First-principles data

[PBEsol ΔSCF on r²SCAN+rVV10 geometries] amorphous HfO2 with 6.7 OH per nm², Ge atom (in Cl3Ge; bonded to 3 Cl, and to O of the surface) of reacted GeCl4 (split into Cl3Ge (on O) and Cl (on Hf)), coverage 0.84 per nm² (remark: not checked against measurements; one small patch, and a learned potential made the glass; a 3p hole stands in for the 3d one; other products may be lower): germanium 3d5/2 core-electron binding energy shift (ΔCEBE) from Ge bonded to 4 Cl in gaseous GeCl4 = -2.14 eV
[r²SCAN ΔSCF on r²SCAN+rVV10 geometries] amorphous SiO2 with a surface OH density of 4.1 nm⁻², Ge atom (in F2Ge; bonded to 2 F, and to 2 O of the surface) of the adsorbed product of the step O-H* + O-GeF3* → (O)2GeF2* + HF (earlier: GeF4 binds at O-H and loses F as HF), 0.69 nm⁻² coverage (remark: not checked against measurements; one small patch, and a learned potential made the glass; the surface is metastable, as it has a lower form; a 3p hole stands in for the 3d one; the product may have lower forms): germanium 3d5/2 core-electron binding energy shift (ΔCEBE) from Ge bonded to 4 F in gaseous GeF4 = -1.63 eV, Ge 3d5/2 initial-state shift vs. Ge bound to 4 F in GeF4(g) = -0.35 eV, final-state effect on the Ge 3d5/2 core-electron binding energy shift from Ge bonded to 4 F in gaseous GeF4 = -1.28 eV